DFT results

Calculations on the 12 non-hydroxyl O atoms (those within 4 Å of the defect) at interstitial H (charge -1; as a hydroxyl; nearest metals Zn at 2.5 Å, Zn at 2.6 Å, Ga at 2.7 Å, Zn at 2.8 Å and Ga at 3.2 Å) in non-crystalline InGaZnO4 formed by cooling at 3 kelvin per picosecond with r2SCAN (remark: not checked against measurements; a learned potential made the glass; metals trap two of the electrons, and in HSE06 such forms are almost never as stable as charge +1; includes a lasting rearrangement of the glass; without the cell's charged background, about 0.2 eV higher per unit of positive charge) yield a mean initial-state ΔEB(O 1s) relative to the same atoms with no defect of -0.06 eV.